{"compound": "cubic Al1 Ga1 O12 W3", "space_group": "P2_13", "system": "face: (1 1 1)", "method": "r2SCAN", "remark": "with most of the surface rearranged", "contribution of {111} to the surface area of the equilibrium crystal shape (ECS) [%]": 0.0}